Calculated properties

Within PBEsol on HSE06 geometries, substitutional Si on the Zr site neighboring substitutional Cl on the O site in monoclinic zirconia (charge 0, spin 1/2, on the O site with 3 Zr at a mean 2.09 Å, about C1 symmetry, nucleus: Zr with 7 O at 2.05 to 2.31 Å, 3.3 Å from the atom with the most spin) (remark: hardly checked against measurements for such a metal; this charge is never the stable one; much of the isotropic part may be the PAW potential's error; the isotropic part is numerically unsure by about 3 MHz; the orbital term is left out, and may be large; the isotropic part lacks core polarization) is found to have an isotropic component of the ⁹¹Zr hyperfine tensor of 8.56 MHz. Within PBEsol on HSE06 geometries, substitutional Nb on the Mg site in periclase (magnesium oxide) (charge +2, spin 1/2, about D4h symmetry, nucleus: O with 1 Nb at 2.00 Å and 5 Mg at 2.18 to 2.27 Å, 2.0 Å from the atom with the most spin, mean of 2 alike) is found to have a ¹⁷O A_iso of 1.36 MHz, an A_dip(¹⁷O) (A∥ = A_iso + 2A_dip) of -0.87 MHz, a quadrupolar coupling constant χ of oxygen-17 of 0.66 MHz and a site spin magnetisation (Voronoi-cell integration) of -0.003 electrons. Within rev-vdW-DF2, the band of the rock of GeH3 bonded to Si (mixed with the motion of the slab's own bonds; 2 modes per cell) at the reacting site before the step GeH3* → GeH* + H2(g) (at two bonded surface atoms (Si-GeH3 and Si-H)) on otherwise H-saturated Si(110) surface (cell area 1.3 nm²) (remark: not checked against measurements) is found to have an I_IR per cell (E ⊥ surface) of 1.7 km/mol. Within binary-encounter-Bethe (BEB) theory on G0W0 levels//ωB97X-D3(BJ), gaseous GaMe (name: methylgallium) (remark: not checked against measurements) is found to have a total EI cross section (50 eV) of 6.99 Å², a total EI cross section (70 eV) of 7.16 Å², a total EI cross section (100 eV) of 6.84 Å², a total EI cross section (200 eV) of 5.44 Å², a total EI cross section (500 eV) of 3.35 Å² and a total EI cross section (1000 eV) of 2.12 Å².